First-principles data

r2SCAN+rVV10 predicts that the reaction O-Si(NMe2)3* + NH3 → O-Si(NH2)(NMe2)2* + HNMe2 (co-reactant's ligand exchange; following O-H* + Si(NMe2)4 → O-Si(NMe2)3* + HNMe2; the grafted Si is bonded to one O of the surface) on α-cristobalite SiO$_{2}$(101) with a single-silanol density of 4.9 nm⁻² (1.63 nm² cell) has a Si-N distance at the transition state (a bond that the reaction forms) of 2.11 Å, a H-O distance at the transition state (a bond that the reaction forms) of 2.08 Å, a H-N distance at the transition state (a bond that the reaction forms) of 1.07 Å, a N-H distance at the transition state (a bond that the reaction breaks) of 1.02 Å, a O-H distance at the transition state (a bond that the reaction breaks) of 1.62 Å and a Si-N distance at the transition state (a bond that the reaction breaks) of 1.95 Å. RPBE on rescaled r2SCAN geometries gives a freestanding 3.08-nm-thick (111)-oriented thin film of cubic elemental rhodium (Rh) [#225] (14 atomic layers, with 8 O atoms/nm² adsorbed in an ordered layer on the top face, 300 K, current along [10-1]) (remark: not checked against measurements; for the clean film: functionals differ widely on its moments) a ratio to the clean film's ballistic conductance (along the same crystal direction) of 0.840. r2SCAN+rVV10 predicts that the RuO$_{2}$/o-Hf$_{0.5}$Zr$_{0.5}$O$_{2}$/RuO$_{2}$ stack in short circuit ((001)-oriented Pca2_1 film, O-terminated (100) electrodes) (8 cation planes thick, ordered alloy, rutile RuO2 strained to fit the film, abrupt single-domain model, polarization counted from cubic fluorite, with 1/2 O removed and 1/2 N added for each outermost cation at its top interface, polarized away from the top interface, at the interface that the polarization points toward) (remark: not checked against measurements; an electrode reconstructed; the film reconstructed here) has an areal density of contacts from the film's Zr to the electrode's Ru of 7.6 per nm², a shortest length of contacts from the film's Zr to the electrode's Ru of 2.93 Å and a mean length of contacts from the film's Zr to the electrode's Ru of 3.22 Å. DFT-r2SCAN gives Ge on Hf's site in HfZrO4 [Pc] (net spin 1 μB at charge -1 and 0 μB at charge -2) (remark: one charge is never the lowest (negative U); the host also self-traps holes; such values missed their lab check) an emission width at 0 K (hole capture at charge -2) of 0.55 eV. optB88-vdW//rev-vdW-DF2 gives the reaction SiH4* + Cl* → SiH3* + HCl* on Ni-terminated δ-Ni2Si(100) (axes b < a < c) precovered with 5.7 Cl per nm² (1.05 nm² cell) (remark: the same calculation in rev-vdW-DF2 missed its lab check on clean surfaces' barriers; the barrier may be too high, as the path starts above the reactants' lowest state) an activation barrier from the separately adsorbed reactants of 1.57 eV and an energy of the transition state less that on the clean surface, both relative to the gas of 1.09 eV. HSE06 on r2SCAN geometries gives InSb (F-43m) at a substitutional Be doping level of 9.0×10²⁰ cm⁻³ (In-site dopant fraction x = 6.25%) (periodic array of neutral dopants, at the undoped r2SCAN+rVV10 lattice, no spin-orbit coupling) (remark: this method missed its lab check) a rise of the absorption edge of 0.628 eV, an optical effective mass of the holes of 0.403 m_e and a unscreened plasma energy of 1.76 eV. DD-PBE0 on HSE06 geometries predicts that Os on Ga's site in InGaZnO4 [P2/m] (Ga and Zn ordered in rows, charge 0, spin 3/2, about Cs symmetry, nucleus: In with 6 O at 2.14 to 2.24 Å, 3.63 Å from the atom with the most spin, mean of 2 alike) (remark: rough, as it's sensitive to the k-mesh; the isotropic part lacks core polarization) has an isotropic ¹¹⁵In hyperfine coupling a of 15.4 MHz and an axial ¹¹⁵In hyperfine coupling b (A∥ = a + 2b) of 0.98 MHz. rev-vdW-DF2 gives the AbC BaC structure of the antiparallel (AP) bilayer with MgBr$_{2}$ above SnSe$_{2}$ (sites lettered from the bottom, anions in capitals, strained to a common lattice) (remark: not checked against measurements) an electrostatic potential step (vacuum above minus below) of 138.0 mV, an interlayer shear mode of rigid layers of 14.1 cm-1 and an interlayer breathing mode of rigid layers of 28.4 cm-1.